Si2Te in Cmcm, sheet, 1 layer
functional: HSE06
remark: doubtful
calculated smallest direct gap: 0.288 eV

RbHgF2Br in P21/m, (110) facet, 7.8 Å thin film
functional: HISS
calculated band gap: 4.67 eV

MgZrRh in Pnma, (001) facet, 8.2 Å thin film
functional: r2SCAN
mean distance to the nearest neighbour: 2.582 Å
distance between the film's outermost nuclei: 7.968 Å
shortest distance between two atoms: 2.508 Å

ZrS2IBr in P-1, sheet, layer count 2
functional: HSE06+D3
mean distance to the nearest neighbour: 2.465 Å
height between the outermost atoms: 10.82 Å
mean spacing of the layers: 6.875 Å

Ti4SnC2Se in P-6m2
functional: PET-OMat-S (machine-learned potential)
remark: without LO-TO splitting
top optical phonon: 589 cm-1

TiRhCuAl in F-43m
functional: r2SCAN
lattice constant a: 6.046 Å

HfRhAs in Pnma
functional: PBEsol
density of states within about 0.4 eV of the Fermi level: 0.261 states/eV per atom

TiNbWAl in P4mm, (110) facet, 4.6 Å thin film
functional: PBEsol
work function: 4.71 eV

MgZn2Al3Sb3Te3 in Cm
functional: PBEsol
energy of formation: -0.30 eV/atom

TiAl2 in I41/amd
functional: BEEF-vdW
density of states within about 0.4 eV of the Fermi level: 0.469 states/eV per atom

V4CrMn3 in P4/mmm, (110) facet, 10.1 Å thin film
functional: r2SCAN
density of states within about 0.2 eV of the Fermi level: 0.879 states/eV per atom

V3Fe2 in P4/mmm, (110) facet, 8.1 Å thin film
functional: PBEsol
net moment: 0.04 μB/atom

Rb2GeClBr3 in Immm
functional: PBEsol+D3(BJ)
hole mass (harmonic mean over directions): 0.178 m_e

TiAl2Cl8 in C2/c, Ta substituting for Ti, 1 in 4
functional: DD-RSH-CAM
calculated gap between filled and empty levels: 4.211 eV
net spin moment of the cell: 9 μB
largest spin moment on one atom: 1.922 μB

Zn7Ga3 in P-1, neutral Zn_Ga (10-fold site), 30-atom simulation cell
functional: vdW-DF-cx
density of states within about 0.4 eV of the Fermi level: 0.256 states/eV per atom

HgZn4S2Te3 in R3m
functional: PBEsol
remark: without LO-TO splitting
top optical phonon: 318 cm-1

MgInCl3 in Pm-3m, Br_Cl, 1 in every 24 substituted
functional: r2SCAN
remark: doubtful: the cell's symmetry or starting geometry may have kept it from a lower structure
calculated widest gap near the Fermi level: 3.759 eV
calculated gap between filled and empty levels: 3.759 eV

HfSnS2Te2 in P-3m1, neutral Sn_Te, 24-atom simulation cell
functional: OFR2
density of states within about 0.4 eV of the Fermi level: 0.468 states/eV per atom

IrRh3 in Pmmm, neutral Rh_Ir, 32-atom simulation cell
functional: HSE06
density of states within about 0.4 eV of the Fermi level: 0.901 states/eV per atom

Sc2Rh5CuB2 in P4/mbm, Ni substituting for Cu, 1 in 4
functional: vdW-DF2
remark: doubtful: it includes the strain energy of another functional's geometry
substitution energy: 0.26 eV

Mg5Au3 in I4/mcm, (101) facet, 11.9 Å thin film
functional: HSE06
density of states within about 0.2 eV of the Fermi level: 0.286 states/eV per atom

Pt2AuZn6 in C2/m
functional: r2SCAN+SOC
density of states within about 0.2 eV of the Fermi level: 0.248 states/eV per atom

KZrSe2F in P21/m
functional: SevenNet-l3i5+D3(BJ) (machine-learned potential)
shear modulus (Hill average): 12.11 GPa
Young's modulus (Hill average): 30.86 GPa
Poisson's ratio (Hill average): 0.275
longitudinal speed of sound in a polycrystal: 3.079 km/s
transverse speed of sound in a polycrystal: 1.717 km/s
elastic Debye temperature: 195.1 K

YO in R-3m, (11-20) facet, 10.7 Å thin film
functional: SevenNet-0 (machine-learned potential)
surface energy: 0.56 J/m2

Ca3CdO2S2 in Pmm2
functional: HSE06
volume: 18.7 Å³/atom

RuIr2Co in I4/mmm, (100) surface, 5.6 Å film
functional: PBEsol
remark: doubtful
mean distance to the nearest neighbour: 2.574 Å
distance between the film's outermost nuclei: 3.611 Å
shortest distance between two atoms: 2.550 Å

G-phase Ti6Co7Al16, neutral Co_Ti, 29-atom simulation cell
functional: LDA
density of states within about 0.4 eV of the Fermi level: 0.565 states/eV per atom

Cs2PbZn2S4 in C2/m
functional: HSE06
energy of formation: -0.99 eV/atom

BaLaPd2Ga2 in P-3m1, (11-20) facet, 9.0 Å thin film
functional: BEEF-vdW
work function: 3.23 eV

RbMnCl2Br in I4/mcm, neutral V_Br, 30-atom simulation cell
functional: r2SCANh
calculated widest gap near the Fermi level: 3.905 eV
calculated gap between filled and empty levels: 0.000 eV

YPt4Ge, (001) film, around 14 Å in thickness, indices relative to the ordered structure's axes, outermost Y exchanged for Lu
functional: PBEsol
density of states within about 0.2 eV of the Fermi level: 0.407 states/eV per atom

Ba2Ag4Bi3Sb in C222, Ge substituting for Bi (5-fold site), 1 in 9
functional: HSE06
density of states within about 0.4 eV of the Fermi level: 0.313 states/eV per atom